Computed values

Compound	Space group	Case	Method	Remark	Result
monoclinic Zr$_{2}$TaS$_{5}$Te	No. 8	-1% biaxial strain in the (001) plane	r2SCAN+D3(BJ)	doubtful	D(E) averaged from about 0.2 eV below to about 0.2 eV above E$_{F}$ 0.403 states/eV per atom
orthorhombic IrCo$_{2}$PdSi$_{4}$	No. 47	-	DFT (LDA)	-	D(E) averaged from about 0.2 eV below to about 0.2 eV above E$_{F}$ 0.559 states/eV per atom
orthorhombic LaPtGa$_{2}$	No. 63	-	DFT-r2SCAN	-	D(E) averaged from about 0.2 eV below to about 0.2 eV above E$_{F}$ 0.585 states/eV per atom
hexagonal V$_{2}$GaSi	No. 194	on the lattice of Ta2GaSi	MS-PBEl	-	D(E) averaged from about 0.2 eV below to about 0.2 eV above E$_{F}$ 1.029 states/eV per atom
PdCo2Pt5Ni2	P2/m	-1% uniaxial strain along [100]	DFT-r2SCAN	-	D(E) averaged from about 0.2 eV below to about 0.2 eV above E$_{F}$ 0.829 states/eV per atom; spin polarization near the Fermi level -51.61 %; maximum site-projected spin moment 2.207 Bohr magnetons; E$_{strain}$ 1.150 meV per atom; axial stress under uniaxial loading (tensile positive) -2.741 GPa
orthorhombic Mn$_{5}$CuGe$_{2}$	No. 38	-	DFT-HSE06	-	D(E) averaged from about 0.2 eV below to about 0.2 eV above E$_{F}$ 0.446 states/eV per atom; spin polarization near the Fermi level -52.17 %; maximum site-projected spin moment 4.120 Bohr magnetons
Y5LiIn4	P4/mmm	+1.6% uniaxial strain along [100]	DFT-r2SCAN	-	D(E) averaged from about 0.2 eV below to about 0.2 eV above E$_{F}$ 0.695 states/eV per atom; E$_{strain}$ -0.199 meV per atom; axial stress under uniaxial loading (tensile positive) -0.132 GPa
monoclinic molybdenum diselenide	No. 11	-3.6% biaxial strain in the (001) plane, other dimensions held	rev-vdW-DF2	-	D(E) averaged from about 0.2 eV below to about 0.2 eV above E$_{F}$ 0.317 states/eV per atom; E$_{strain}$ 39.51 meV per atom; mean in-plane stress σ$_{∥}$ (positive = tensile) -8.450 GPa
tetragonal Hf$_{4}$Ru$_{5}$Zn	No. 123	-	vdW-DF3-opt2	-	D(E) averaged from about 0.2 eV below to about 0.2 eV above E$_{F}$ 0.354 states/eV per atom
tetragonal Y$_{4}$SnSiS$_{2}$	No. 119	-	DFT-r2SCAN	-	D(E) averaged from about 0.2 eV below to about 0.2 eV above E$_{F}$ 0.172 states/eV per atom
orthorhombic Si$_{2}$C$_{3}$	No. 74	+1.6% biaxial strain in the (010) plane	MS1	doubtful: the k-mesh, or the interpolation on it, may be too coarse	D(E) averaged from about 0.2 eV below to about 0.2 eV above E$_{F}$ 0.205 states/eV per atom
tetragonal Mo$_{2}$CrRhN	No. 123	-	DFT (LDA)	-	D(E) averaged from about 0.2 eV below to about 0.2 eV above E$_{F}$ 1.022 states/eV per atom; spin polarization near the Fermi level -2.58 %; maximum site-projected spin moment 0.575 Bohr magnetons
hexagonal Zr$_{6}$PdSe$_{2}$	No. 189	-	DFT-HSE06	-	D(E) averaged from about 0.2 eV below to about 0.2 eV above E$_{F}$ 0.389 states/eV per atom
tetragonal Sn$_{3}$Si	No. 122	-	LAK	doubtful: the k-mesh, or the interpolation on it, may be too coarse	D(E) averaged from about 0.2 eV below to about 0.2 eV above E$_{F}$ 0.467 states/eV per atom
tetragonal PdAuIn	No. 107	-0.75% uniaxial strain along [001]	WC	-	D(E) averaged from about 0.2 eV below to about 0.2 eV above E$_{F}$ 0.369 states/eV per atom; avg. Fermi velocity v$_{F}$ 10.15 10⁵ m/s
cubic RuPd$_{3}$	No. 221	-	OFR2	-	D(E) averaged from about 0.2 eV below to about 0.2 eV above E$_{F}$ 1.519 states/eV per atom
Mn2IrRu2PtAl2	P-4m2	on the lattice of Mn2IrCo2PtAl2	DFT (LDA)	-	D(E) averaged from about 0.2 eV below to about 0.2 eV above E$_{F}$ 0.634 states/eV per atom; spin polarization near the Fermi level 93.81 %; maximum site-projected spin moment 3.113 Bohr magnetons
tetragonal Zr$_{5}$Ru$_{4}$In	No. 123	-	DFT-r2SCAN	doubtful	D(E) averaged from about 0.2 eV below to about 0.2 eV above E$_{F}$ 0.324 states/eV per atom
tetragonal CsFe$_{2}$P$_{2}$	No. 139	-	DFT-PBEsol	-	D(E) averaged from about 0.2 eV below to about 0.2 eV above E$_{F}$ 0.761 states/eV per atom; Voigt–Reuss–Hill shear modulus 38.12 GPa; Young's modulus E in the Hill approximation 94.00 GPa; single-crystal elastic constant C11 132.7 GPa; single-crystal elastic constant C12 50.53 GPa; single-crystal elastic constant C13 29.93 GPa
tetragonal TaZnIn$_{2}$	No. 123	-	DFT (LDA)	-	D(E) averaged from about 0.2 eV below to about 0.2 eV above E$_{F}$ 0.659 states/eV per atom; avg. Fermi velocity v$_{F}$ 4.931 10⁵ m/s
trigonal discandium carbide	No. 164	at 4 GPa	DFT-PBEsol	-	D(E) averaged from about 0.2 eV below to about 0.2 eV above E$_{F}$ 0.869 states/eV per atom; avg. Fermi velocity v$_{F}$ 2.071 10⁵ m/s
tetragonal niobium tetrafluoride	No. 139	-	rVV10	-	D(E) averaged from about 0.2 eV below to about 0.2 eV above E$_{F}$ 0.661 states/eV per atom; Voigt–Reuss–Hill shear modulus 35.93 GPa; Young's modulus E in the Hill approximation 86.59 GPa; single-crystal elastic constant C11 280.0 GPa; single-crystal elastic constant C12 13.90 GPa; single-crystal elastic constant C13 -1.63 GPa
Pd6SbTe2	I4mm	+1% biaxial strain in the (001) plane	MS-PBEl	-	D(E) averaged from about 0.2 eV below to about 0.2 eV above E$_{F}$ 0.476 states/eV per atom
LaLi2Au3	P4/mmm	-	HSEsol	-	D(E) averaged from about 0.2 eV below to about 0.2 eV above E$_{F}$ 0.387 states/eV per atom